clean bixbyite In2O3(111) surface, surface In atom (bonded to 5 O, and to I of the adsorbate; 1.0 Å below the adsorbate-free surface's top heavy atom) beside reacted SiH2I2 (split into H2ISi (on O) and I (on In)), 0.56 nm⁻² coverage; r2SCAN ΔSCF on r2SCAN+rVV10 geometries (remark: its lab check passed, but had no case like this; its calibration, in a metal, may not carry over; other products may be lower); In 3d5/2 BE (vs. E_vac of the adsorbate-free surface, one-point calibration to experiment) 449.54 eV